Calculated properties

Formula, Case, Functional, Remark, Result
gas-phase dissociative electron attachment e⁻ + Fe(CO)3(CNMe) → Fe(CO)2(CNMe)⁻ + CO, CNMe: methyl isocyanide, ωB97M-V//ωB97X-D3(BJ), not checked against measurements; the double hybrid and the other functionals disagree; a ground state's spin is unsure; spin-contaminated, thermochemical threshold at 0 K 0.30 eV
HF-mediated Ti–O bond scission in the TiO2 model cluster TiF3-OTi(OH)3 in water, "3 further explicit waters, etchant at 1 mol/L, a path on which the metal first binds the new group", r2SCAN-D4/SMD//B3LYP-D4, "this method missed its lab check; no saddle was found, so a constrained structure stands in for it; includes the metal's uptake of water; the metal may hold too few waters; forms with a further bridge, which can be much lower, were left out", "G_rel(TS2) at 25 °C (Ti–O bond rupture, isolated reactants = 0) -6.7 kJ/mol"
hafnium oxide, "struck O lattice atom, monoclinic baddeleyite structure, axes a < b < c, β = 99°, bonded to 4 Hf, 192-atom cell at 0 K, kicked along [1 0.07 0.37], 61° from pointing at a bonded neighbour, on a line that passes 0.9 Å from the O atom 2.8 Å ahead, one trajectory after a recoil of 27.1 eV", r2SCAN molecular dynamics, -, "PE at 311.8 fs, referenced to the perfect lattice 13.07 eV; PE at 469.3 fs, referenced to the perfect lattice 11.33 eV"
Be-for-B substitution in a suspended h-BN monolayer, -, r2SCAN+rVV10 + spin-orbit coupling, such values missed their lab check, transition level ε(0/−1) measured from the VBM 1.07 eV; vacuum-referenced (0/-1) charge transition level -4.97 eV